When RbPbI2Br [No. 123] (P = 1.5 GPa) is calculated with LDA (remark: doubtful: it includes the strain energy of another functional's geometry), the enthalpy relative to the Pmmm structure is 33.05 meV/atom.